Simulation summary

Task: estimate the r²SCAN result for BaZr(BO3)2 [R-3c, No. 167].
Answer: vibrational contribution to the free energy at 50 K 92 meV atom⁻¹, vibrational contribution to the free energy at 100 K 90 meV atom⁻¹, vibrational contribution to the free energy at 200 K 80 meV atom⁻¹, vibrational contribution to the free energy at 298 K 64 meV atom⁻¹, vibrational contribution to the free energy at 600 K -18 meV atom⁻¹ and vibrational contribution to the free energy at 1000 K -177 meV atom⁻¹

Q: What does r2SCAN+U give for Cr2P4O13 [P2_1/c, No. 14] (remark: without LO-TO splitting)?
A: The maximum zone-center phonon frequency (no LO-TO splitting) is 1329 cm^-1.

Q: What does r2SCAN with spin–orbit coupling give for conduction electrons in Ba5Bi2OSe [P4/mmm, No. 123] (remark: The undoped crystal's own electrons and holes change the coefficient by 10 μV/K or more up to 10¹⁸ per cm³ at 600 K and up to 10¹⁹ at 900 K, and the second set's often at heavier doping and lower temperature too. Those values, of which some even have their sign reversed, hang on the gap, and on giving electrons and holes the same relaxation time. r2SCAN usually makes a gap too narrow. HSE06 gives these bands a gap of 0.44 eV)?
A: The thermoelectric power (TEP) at 600 K with doping of 1e+18 per cubic centimetre is -129 μV K⁻¹, the thermoelectric power (TEP) at 600 K with doping of 1e+19 per cubic centimetre is -240 μV K⁻¹, the thermoelectric power (TEP) at 600 K with doping of 1e+20 per cubic centimetre is -117 μV K⁻¹ and the thermoelectric power (TEP) at 600 K with doping of 1e+21 per cubic centimetre is -81 μV K⁻¹.

Task: estimate the r2SCAN+rVV10 result for ordered CdSe0.2S0.8 [R3m, No. 160] (T = 300 K).
Answer: median phonon MFP for thermal transport 86 nm, median vg of heat-carrying phonons 1.8 km s⁻¹ and median relaxation time of heat-carrying phonons 45 ps

Q: What does r2SCAN+U give for FeVAsO6 [P4_2nm, No. 102]?
A: The root-mean-square displacement of iron along the c axis at 298 K is 0.057 Å, the u_rms of Fe perpendicular to c at 298 K is 0.063 Å, the root-mean-square displacement of vanadium along the c axis at 298 K is 0.051 Å, the u_rms of V perpendicular to c at 298 K is 0.061 Å, the root-mean-square displacement of arsenic along the c axis at 298 K is 0.049 Å and the u_rms of As perpendicular to c at 298 K is 0.052 Å.

Q: What does r²SCAN give for Ag2Zn2TeO6 [C2/m]?
A: The ν of the strongest IR band is 612 cm^-1, the intensity of the strongest IR band is 1077 km/mol, the infrared intensity sum is 5165 km/mol and the frequency of the highest polar LO mode is 691 cm^-1.

Task: estimate the r²SCAN result for BaLa2Te3 [P-3m1, No. 164].
Answer: superconducting Tc for a Coulomb pseudopotential of 0.10 0.00 K and superconducting Tc for a Coulomb pseudopotential of 0.16 0.00 K

Task: estimate the r²SCAN result for ScO2 [C2/m] (at 300 K).
Answer: phonon frequency below which 50% of the heat is carried for a grain size of 100 nm 182 cm^-1 and phonon frequency below which 90% of the heat is carried for a grain size of 100 nm 344 cm^-1